hexagonal CaYPt<sub>4</sub>Sn<sub>2</sub> (#187) | PET-MAD-S 1.6 (machine-learned potential) | compression modulus: 104 GPa
tetragonal LaNiAgSi<sub>2</sub> (#129) | GGA-PBEsol | compression modulus: 123 GPa
Y2NiAl4Si2 (I4/mmm) | PET-OMat-S (machine-learned potential) | compression modulus: 93 GPa
rhombohedral Sr<sub>3</sub>In<sub>3</sub>Sn<sub>2</sub>GeH<sub>3</sub> (#146) | GGA-PBEsol | compression modulus: 42 GPa
Pb2Si7Ge (Cm) | PET-OMAD-S (machine-learned potential) | compression modulus: 66 GPa
AgPd3Zn2Si4 (C2) | r²SCAN | compression modulus: 118 GPa
PbGeSi7C (Pm) | PET-MAD-S 1.6 (machine-learned potential) | compression modulus: 83 GPa
cubic HfFeRhAl (#216) | SevenNet-l3i5 (machine-learned potential) | compression modulus: 208 GPa
monoclinic CsRbAg<sub>2</sub>S<sub>6</sub> (#5) | PET-OMat-S+D3(BJ) (machine-learned potential) | compression modulus: 19 GPa
orthorhombic Ni<sub>6</sub>InPdSn<sub>3</sub>Sb (#25) | GGA-PBEsol | compression modulus: 135 GPa
monoclinic YLuCl<sub>2</sub>Br<sub>4</sub> (#5) | rev-vdW-DF2 | compression modulus: 12 GPa
InGaSSe (P2/m) | GGA-PBEsol | compression modulus: 27 GPa
tetragonal LaPd<sub>4</sub>Sn<sub>6</sub> (#121) | MACE-MPA-0 (machine-learned potential) | compression modulus: 71 GPa
triclinic MgGa<sub>2</sub>Se<sub>2</sub>Te<sub>2</sub> (#1) | GGA-PBEsol | compression modulus: 31 GPa
triclinic TaW<sub>3</sub>Co<sub>6</sub> (#1) | PET-OMat-S (machine-learned potential) | compression modulus: 251 GPa
monoclinic Sr<sub>2</sub>Ag<sub>2</sub>Zn (#12) | MACE-MPA-0 (machine-learned potential) | compression modulus: 29 GPa
tetragonal CdCoO<sub>2</sub> (#123) | PET-OMat-S (machine-learned potential) | compression modulus: 143 GPa
tetragonal RhNi<sub>4</sub>Cu<sub>15</sub> (#123) | GGA-PBEsol | compression modulus: 186 GPa
orthorhombic Ti<sub>6</sub>MoCo<sub>5</sub> (#65) | MACE-MPA-0 (machine-learned potential) | compression modulus: 175 GPa
Sc2PdCu (P4/mmm) | PET-OMAD-S (machine-learned potential) | compression modulus: 101 GPa
monoclinic Bi<sub>5</sub>SbTe<sub>2</sub>S<sub>7</sub> (#8) | MACE-MPA-0+D3(BJ) (machine-learned potential) | compression modulus: 32 GPa
monoclinic In<sub>5</sub>Al<sub>2</sub>NP<sub>6</sub> (#8) | SevenNet-l3i5+D3(BJ) (machine-learned potential) | compression modulus: 70 GPa
YHfN2 (R-3m) | SevenNet-0 (machine-learned potential) | compression modulus: 173 GPa
monoclinic Sc<sub>8</sub>PdCu<sub>2</sub> (#12) | PET-MAD-S 1.6 (machine-learned potential) | compression modulus: 68 GPa
orthorhombic W<sub>2</sub>PdPt<sub>5</sub> (#21) | EAM (force field) | compression modulus: 219 GPa
orthorhombic Li<sub>3</sub>PTe<sub>4</sub> (#31) | r²SCAN | compression modulus: 21 GPa
Cs2WOCl5 (I4mm) | PET-MAD-S 1.6 (machine-learned potential) | compression modulus: 11 GPa
monoclinic V<sub>5</sub>Au (#10) | r²SCAN | compression modulus: 198 GPa
orthorhombic Ca<sub>2</sub>Y<sub>4</sub>Au<sub>4</sub>ZnAgIn<sub>6</sub> (#44) | PET-MAD-S 1.6 (machine-learned potential) | compression modulus: 69 GPa
tetragonal WFe<sub>2</sub>Al (#123) | GGA-PBEsol | compression modulus: 247 GPa
In2GeTe (I-42d) | PET-OMat-S+D3(BJ) (machine-learned potential) | compression modulus: 41 GPa
monoclinic TaNi<sub>5</sub> (#12) | MACE-MPA-0 (machine-learned potential) | compression modulus: 209 GPa